First-principles data

PBEsol on HSE06 geometries gives a complex of In on the Ga site and a vacancy on the N sublattice in hexagonal GaN (charge +2, spin 1/2, about Cs symmetry, nucleus: Ga with 4 N at 1.92 to 2.01 Å, 5.19 Å from the atom with the most spin) (remark: rough, as it's sensitive to the k-mesh; the isotropic part lacks core polarization) a Fermi contact term for ⁶⁹Ga of 25.8 MHz and a ⁶⁹Ga anisotropic hyperfine parameter b (A∥ = a + 2b) of 1.67 MHz.